At the r2SCAN ΔSCF on r2SCAN+rVV10 geometries level, an N atom (bonded to 2 C and Hf; N-C 1.45 Å, N-Hf 2.05 Å; one of 2 alike) of intact adsorbed Hf(NMe2)4 on Ru(0001), with a full layer of H in fcc hollows (coverage 0.99 per nm²) (remark: not checked against measurements; partly dissociated, with a bond stretched by over 18%; a bond of the surface opens) shows a N 1s BE shift (initial-state only, adsorbate-free surface WF added, vs. N bound to 2 C and Hf in Hf(NMe2)4 gas) of 1.30 eV.
At the r2SCAN ΔSCF on r2SCAN+rVV10 geometries level, an N atom (bonded to 2 C and Hf, and to Ti of the surface; N-C 1.47 Å, N-Hf 2.16 Å, N-surface Ti 2.29 Å) of intact adsorbed HfCp(NMe2)3 on clean TiN(100) (surface coverage 0.86 nm⁻²) (remark: not checked against measurements) shows an initial-state part of the N 1s shift (relative to N bonded to 2 C and Hf in gaseous HfCp(NMe2)3, after adding the adsorbate-free surface's work function) of 1.23 eV.
According to r2SCAN ΔSCF on r2SCAN+rVV10 geometries, an N atom (bonded to 2 C, and to Si of the surface) of intact adsorbed pyridine on amorphous Si3N4 slab terminated by NH2 (4.3 nm⁻²) and NH (4.3 nm⁻²) (surface coverage 0.86 nm⁻²) (remark: its lab check passed, but had no case like this; one small patch, and a learned potential made the glass; the surface is metastable, as it has a lower form) has a N 1s XPS shift due to initial-state effects, measured from the substrate's own peak of 2.87 eV.
According to r2SCAN ΔSCF on r2SCAN+rVV10 geometries, an N atom (bonded to 2 C and Hf) of intact adsorbed HfCp(NMe2)3 on clean RuAl(110) (surface coverage 1.00 nm⁻²) (remark: not checked against measurements; partly dissociated, with a bond stretched by over 18%; at best metastable, as a reacted form is lower) has an initial-state part of the N 1s shift (relative to N bonded to 2 C and Hf in gaseous HfCp(NMe2)3, after adding the adsorbate-free surface's work function) of 1.38 eV.